alpha-quartz SiO2 in P3221, C on O's site next to C on O's site by r2SCAN meta-GGA (remark: the host may rearrange around C_O–C_O(+2)) => pair binding energy for C(O)× + C(O)•• ⇌ (C(O)–C(O))•• (energy released on pairing) 4.95 eV